First-principles data

Crystal; Functional; Remark; Thermodynamic threshold energy at 0 K [eV]
ion-pair production in the gas phase (e + FeCl(CO)4 → Fe(CO)4⁺ + Cl⁻ + e); PBE0-D3(BJ)//ωB97X-D3(BJ); "not checked against measurements; a ground state's spin is unsure"; 6.84